Simulation summary

At the HSE06 level, Hf3S4Te2 (P-3m1) (remark: doubtful: it includes the strain energy of another functional's geometry) shows an energy of formation of -1.47 eV/atom.
At the optB86b-vdW level, Ni6SiAs (P4/mmm) shows an energy of formation of -0.32 eV/atom.
According to LDA, Cd3ZnBa (I4mm) has an energy of formation of -0.25 eV/atom.
At the TM level, zircon-type VYO4 shows an energy of formation of -3.09 eV/atom.